We ran MACE-MPA-0 (machine-learned potential) on Sn6Ru4Y in I-42m and found that its heat of formation is -0.3 eV per atom.

When CuGe in P63/mmc is calculated with mBEEF (remark: doubtful: it includes the strain energy of another functional's geometry), the heat of formation is 0.0 eV per atom.

When Ga2Nb2Hf in P4/mbm is calculated with DFT-PBEsol, the heat of formation is -0.4 eV per atom.

When Fe2Si in P-62m is calculated with DFT-HSE06 (remark: doubtful: it includes the strain energy of another functional's geometry), the heat of formation is -0.1 eV per atom. Experiment gives Fe2Si (phase not stated) a formation enthalpy of -77.9 kJ/mol, or -0.269 eV/atom.

We ran DFT-r2SCAN on Zn8In3MgCa2 in P-4m2 and found that its heat of formation is -0.1 eV per atom.

We ran DFT-PBEsol on InAl3P2Sb2 in C2 and found that its heat of formation is -0.3 eV per atom.

We ran DFT-PBEsol on Nb3Ag2Se6Te in Amm2 and found that its heat of formation is -0.7 eV per atom.

We ran r2SCAN+SOC on Sn4AuPd2 in R-3m (remark: doubtful: it includes the strain energy of another functional's geometry) and found that its heat of formation is -0.3 eV per atom.

When NbTa3Cu2Sb6 in Fmm2 is calculated with mBEEF, the heat of formation is -0.1 eV per atom.

When Pb2HgSr4 in R-3m is calculated with DFT (LDA) (remark: doubtful: it includes the strain energy of another functional's geometry), the heat of formation is -0.6 eV per atom.

We ran DFT-HSE06 on CuNiYMg in F-43m (remark: doubtful: it includes the strain energy of another functional's geometry) and found that its heat of formation is -0.2 eV per atom.

When Ga3AlPt4Ti4Li4 in I4mm is calculated with DFT-HSE06 (remark: doubtful: it includes the strain energy of another functional's geometry), the heat of formation is -0.6 eV per atom.

When InSnRbCl6 in P312 is calculated with DFT-HSE06, the heat of formation is -1.4 eV per atom.

When HgFeO in C2/m is calculated with DFT-HSE06 (remark: doubtful: it includes the strain energy of another functional's geometry), the heat of formation is -0.6 eV per atom.

When an atomically thin sheet of NiPSe3 in C2/m (1 layer) is calculated with DFT-r2SCAN (remark: not the ground state; doubtful: it includes the strain energy of another functional's geometry), the heat of formation is -0.3 eV per atom.

When SnZnY2 in P21/m is calculated with DFT-r2SCAN, the heat of formation is -0.7 eV per atom.

When Al8Mo2Nb in C2/m is calculated with SevenNet-0 (machine-learned potential), the heat of formation is -0.4 eV per atom.

When Ga2InZnBa in Imm2 is calculated with DFT-PBEsol, the heat of formation is -0.4 eV per atom.

When CuMo in P4/mmm is calculated with MS1, the heat of formation is 0.2 eV per atom.

We ran DFT-HSE06 on Rh2Au2Ge2Se5S3 in Cm and found that its heat of formation is -0.4 eV per atom.

We ran MACE-MPA-0 (machine-learned potential) on InSb5Te9 in Cm (remark: doubtful: it includes the strain energy of another functional's geometry) and found that its heat of formation is -0.2 eV per atom.

We ran DFT-PBEsol on ZnAgPS4 in I-4 and found that its heat of formation is -0.4 eV per atom.

When Zn5Se2Te3 in Imm2 is calculated with DFT (LDA) (remark: doubtful: it includes the strain energy of another functional's geometry), the heat of formation is -0.4 eV per atom.

When In5Ag in Cmmm is calculated with DFT-PBEsol, the heat of formation is 0.0 eV per atom.